DFT results

Formula & Symmetry & Method & VB1–VB2 splitting in the spin channel of the VBM [eV] \\
\hline
tetragonal KPuTe$_4$ & P4/nbm & r²SCAN+rVV10 & 0.00 \\